tetragonal Pd₄Au₃Ga (space group I4/mmm), (1 0 1) slab
functional: r2SCAN
E_surf: 1.42 J/m²

rock-salt TiN (space group Fm-3m), temperature: 1600
functional: PET-MAD, by classical dynamics at 300 K
linear CTE at 300 K (MD, universal potential): 9.4 ×10⁻⁶ K⁻¹

triclinic Bi₆FeNb₃O₁₈ (space group P1)
functional: r2SCAN
highest magnetic moment on any atom: 3.75 μB
μ0M: 0.00 T
energy change from FM to the most stable non-FM ordering: -6 meV per magnetic atom

monoclinic Ag₂In₂TeS₃ (space group C2), neutral S-site vacancy
functional: r2SCAN+rVV10
change in net magnetic moment per vacancy: 0.00 μB